Calculated properties

formula, space group, system, method, remark, result
monoclinic indium gallium zinc oxide, "P2/m, no. 10", "gallium-on-zinc antisite defect adjacent to a vacant oxygen site (Ga(Zn)–Va(O)), cation-ordered cell, O site with 3 In + 1 Zn neighbours and average bond length 2.12 Å, M = 0 μB at charge +3, M = 1 μB at charge +2", HISS + one-dimensional multiphonon theory with HSE06 coupling, "one charge is never the lowest (negative U); the pair isn't bound at some charges; from an extrapolated curve; near or past the s-wave limit, so it only shows fast capture; such values missed their lab check badly, and real capture can be far faster", "electron-capture cross section of the +3 charge state at room temperature, direct multiphonon process 1.9e-11 cm²"
β-Ga2O3, C2/m, "vacancy of O next to a vacancy of O, on the O site with 3 Ga neighbours at a mean 1.91 Å and the O site with 3 Ga neighbours at a mean 1.87 Å, net spin 1 μB at charge +3 and 0 μB at charge +2, in a metastable form at charge +3", HISS + one-dimensional multiphonon theory with HSE06 coupling, "one charge is never the lowest (negative U); the pair isn't bound at some charges; other routes probably dominate; such values missed their lab check badly, and real capture can be far faster", "electron-capture cross section of the +3 charge state at room temperature, direct multiphonon process 6.3e-21 cm²"
baddeleyite-type hafnium dioxide, -, "rhodium-on-hafnium substitution (Rh(Hf)), total magnetic moment 1 μB for q = -4 and 0 μB for q = -5", HSE06 + one-dimensional multiphonon theory, "one charge is never the lowest (negative U); the repulsion is overstated; such values missed their lab check badly, and real capture can be far faster", "electron-capture cross section of the -4 charge state at room temperature, direct multiphonon process 1.5e-23 cm²; electron-capture cross section of the -4 charge state at 450 K, direct multiphonon process 2.6e-22 cm²; direct multiphonon rate coefficient for electron capture at room temperature into the defect with initial charge q = -4 1.4e-16 cm³/s; activation energy of the electron capture cross-section near 300 K, charge state -4 0.20 eV"
wurtzite gallium(III) nitride, "P63mc, no. 186", "tungsten-on-gallium substitution (W(Ga)), total magnetic moment 1 μB for q = +2 and 2 μB for q = +1", r2SCAN + one-dimensional multiphonon theory with HSE06 coupling, "from an extrapolated curve; other routes probably dominate; such values missed their lab check badly, and real capture can be far faster", "direct multiphonon-emission cross section for valence-band hole capture at room temperature, q = +1 1.7e-22 cm²"
4H-carborundum, "P63mc, no. 186", "arsenic-on-silicon substitution adjacent to a vacant carbon site (As(Si)–Va(C)), at the h site of Si and the k site of C, spin moment 0 μB in charge state +3 and 1 μB in charge state +2", DD-r2SCAN + one-dimensional multiphonon theory with HSE06 coupling, "the pair isn't bound at some charges; the repulsion is overstated; such values missed their lab check badly, and real capture can be far faster", "direct multiphonon-emission cross section for valence-band hole capture at room temperature, q = +2 1e-19 cm²"
beta-trisilicon tetranitride, "P63/m, no. 176", "nitrogen–silicon divacancy (Va(N)–Va(Si)), 3-fold Si-coordinated N site, mean distance 1.73 Å, total magnetic moment 0 μB for q = -1 and 1 μB for q = -2, metastable configuration for q = -1", HISS + one-dimensional multiphonon theory with HSE06 coupling, "one charge is never the lowest (negative U); from an extrapolated curve; near or past the s-wave limit, so it only shows fast capture; such values missed their lab check badly, and real capture can be far faster", "direct multiphonon-emission cross section for valence-band hole capture at room temperature, q = -2 3.5e-16 cm²"
bixbyite indium sesquioxide, -, "chromium-on-indium substitution (Cr(In)), 6-fold O-coordinated In site, mean distance 2.19 Å, total magnetic moment 2 μB for q = +1 and 3 μB for q = 0, metastable configuration for q = 0", DD-r2SCAN + one-dimensional multiphonon theory with HSE06 coupling, "other routes probably dominate; such values missed their lab check badly, and real capture can be far faster", "electron-capture cross section of the +1 charge state at room temperature, direct multiphonon process 5.5e-18 cm²"
diamond cubic elemental silicon, -, "carbon–vacancy pair (C(Si)–Va(Si)), total magnetic moment 1 μB for q = -1 and 0 μB for q = -2", HISS + one-dimensional multiphonon theory with HSE06 coupling, "the spin is unsure; such values missed their lab check badly, and real capture can be far faster", "electron-capture cross section of the -1 charge state at room temperature, direct multiphonon process 2.3e-17 cm²"